crystal	symmetry	system	functional	result
WAl4	Cm	-	optB88-vdW	DOS near EF (about ±0.4 eV) 0.325 states/eV per atom
Heusler ZrNi2In	Fm-3m	-	r²SCAN	DOS near EF (about ±0.2 eV) 0.773 states/eV per atom; average band velocity magnitude at EF 3.519 10⁵ m/s
Rb2MgZn2Se4	C2/m	(010) facet, 8.0 Å thick film	HISS	valence band maximum below the vacuum level 5.31 eV
SrTiSb2	R-3m	(11-20) facet, 4.1 Å thick film	GGA-PBEsol	CBM depth below vacuum 3.51 eV